Crystal & Space group & Functional & Enthalpy of formation [eV/atom] & lab value \\
\hline
CaPbSiO$_5$ & C2/c & r2SCAN & -2.38 & - \\
NaInSiO$_3$ & Cc & r2SCAN & -2.22 & - \\
CaAl$_2$O$_4$ & Pnma & r2SCAN & -3.27 & CaAl2O4 (P21/c): formation enthalpy = -2327 kJ/mol (298 K) \\
Be$_4$Zn$_2$As$_2$Te$_3$ & I-4m2 & r2SCAN & -0.30 & - \\
HfV$_2$N$_3$ & C2/m & r2SCAN & -1.50 & - \\
KSc$_2$OTe$_2$ & P4/mmm & r2SCAN & -2.02 & - \\
ZnLi$_2$GeS$_4$ & Pc & HSE06 & -1.01 & - \\
Sn$_2$RuTe$_2$ & P2$_1$ & r2SCAN+rVV10 & -0.21 & - \\